crystal  case  functional  remark  result
bare ruthenium(0001)  reaction Ru(tmm)(CO)3 → C7H5O3Ru* + H* (by C-H scission; Ru(tmm)(CO)3 = tricarbonyl(trimethylenemethane)ruthenium) at a full inhibitor layer of (dimethylamino)dimethyl(octyl)silane (bound by SiMe2(nOct)(NMe2) → SiC12H28N* + ½ H2; 1.9 per nm²), less one molecule per cell,, 1.57 nm² cell, gas at 10 Pa  transition-state theory on rev-vdW-DF2//r2SCAN+rVV10  not checked against measurements; assumes that the H is carried off; from a constrained structure, not a true saddle; the reference layer relaxed to a lower form; the top may be a constrained point on the way into the layer; with estimated vibrations  log10 of the site-normalized net reaction rate in s⁻¹ at 150 °C, with competing channels neglected 2.7; log10 of the site-normalized net reaction rate in s⁻¹ at 250 °C, with competing channels neglected 1.9; log10 of the site-normalized net reaction rate in s⁻¹ at 350 °C, with competing channels neglected 1.4
bare tungsten(110)  reaction HfI4 → HfI3* + I* at a full inhibitor layer of butanethiol (bound by BuSH → C4H9S* + ½ H2; 6.1 per nm²), less one molecule per cell,, 1.48 nm² cell  r2SCAN+rVV10  not checked against measurements; the inhibitors move aside, over an unknown barrier; the reference layer relaxed to a lower form  energy change of reaction from isolated reactants to adsorbed products -0.02 eV